Computed values

* bare Ru(0001) versus hydroxylated monoclinic HfO2(-111), with 2.3 terminal OH and 2.3 bridging OH per nm², initial uptake of bis(cyclopentadienyl)ruthenium with no inhibitor, precursor pressure of 10 Pa: transition-state theory on r2SCAN+rVV10 (no better than guessing on published processes) (remark: this method missed its lab check on sticking probabilities; first steps on ideal surfaces, not a film's selectivity; the reference surface relaxed to a lower form; this approach missed its lab check on selectivity; uptake on Ru(0001) may be too high; uptake on crystalline HfO2 may be too high) log10 of the uptake rate on Ru(0001) over that on crystalline HfO2 (150 °C) 18.2, log10 of the uptake rate on Ru(0001) over that on crystalline HfO2 (250 °C) 15.4, log10 of the uptake rate on Ru(0001) over that on crystalline HfO2 (350 °C) 13.6